Calculated properties

r²SCAN gives Ge<sub>3</sub>C<sub>5</sub> [P1] (remark: without LO-TO splitting) a maximum zone-center phonon frequency (no LO-TO splitting) of 1399 1/cm. B3LYP predicts that SnPb3STe3 [Pmm2] has a volume of 35.3 Å³/atom. GFN1-xTB (tight binding) predicts that SiGeC<sub>3</sub> [Cm] has a hole conductivity effective mass (directional harmonic mean) of 0.459 m₀ and a highest Γ-point phonon frequency of the simulation cell of 876.9 1/cm. r²SCAN predicts that Pb<sub>2</sub>MgSSe<sub>2</sub> [Imm2] has a computed VBM–CBM gap of 0.83 eV.